Calculated properties

## La5Al12 (I-4m2)
DFT-r2SCAN results
calculated density: 4.10 g/cm^3
E_compound − E_competing phases: 19 meV per atom
cohesive energy Ec: 4.19 eV atom⁻¹
density of states at the Fermi level: 0.50 per eV per atom

## Fe4Al (I4/m)
DFT-r2SCAN results
total magnetic moment per atom: 2.03 μ_B/atom

## TiWS4 (P312)
r²SCAN+rVV10 results
E_form: -1.18 eV atom⁻¹

## Ir2Si3Te3 (R-3)
r²SCAN+D4 results
G: 78 GPa
Young's modulus E: 191 GPa

## Li2Ti2VN5 (P-1)
DFT-r2SCAN results
calculated density: 4.20 g/cm^3
E_compound − E_competing phases: 26 meV per atom
cohesive energy Ec: 5.46 eV atom⁻¹

## K3LiGe2Si2 (Pnma), (001) face
DFT-r2SCAN results
ionisation energy: 2.40 eV

## TiFeRh3ZnAl2 (Pmm2)
DFT-r2SCAN results
E_form: -0.77 eV atom⁻¹

## PaNi (P21/m)
DFT-r2SCAN results
atomic volume: 17.4 Å³/atom

## alpha-V2O5 (Pmmn)
DFT-HSE06 results
theoretical Eg: 3.26 eV
observed: band gap 2.23 eV

## Ge2SiO6 (P-421m)
DFT-r2SCAN results
atomic volume: 8.8 Å³/atom

## MnPdAl (P4/mmm)
DFT-r2SCAN results
E_form: -0.55 eV atom⁻¹

## NiAl2GeO6 (R3)
DFT-r2SCAN results
E_form: -2.40 eV atom⁻¹